HSE06 hybrid DFT gives a substitutional Co impurity at the Cu site (Co_Cu) in monoclinic YCu4Ga8 (#12) (substitution level 1/8) a density of states N(E) averaged over approximately EF ± 0.4 eV of 0.237 states/eV per atom.

DFT (PBEsol) predicts that the (110) surface of MnNi2Al3 (P4/mmm) (7.9 Å film) has an average nearest-neighbor distance of 2.444 Å, a slab thickness between the outermost nuclei of 6.221 Å and a shortest interatomic distance of 2.373 Å.

SCAN+rVV10 gives 6R-TaSe2 a density of states N(E) averaged over approximately EF ± 0.4 eV of 0.536 states/eV per atom.

DFT (PBEsol) gives tetragonal WRu3Al2 (#123) a K0 of 246 GPa.